At the rev-vdW-DF2 level, the band of the O-H stretch of weakly hydrogen-bonded OH bonded to Si (3 modes per cell) at the reacting site after the step O-SiMe3* + SiCl4 → O-SiCl3* + SiMe3Cl (earlier: SiMe3(NMe2) binds at O-H and loses NMe2 as HNMe2) on Q³ α-cristobalite SiO2(101) surface (4.9 SiOH nm⁻²) (1.6 nm² supercell) (remark: the product may have lower forms) shows a mean length of the stretching bonds of 0.975 Å.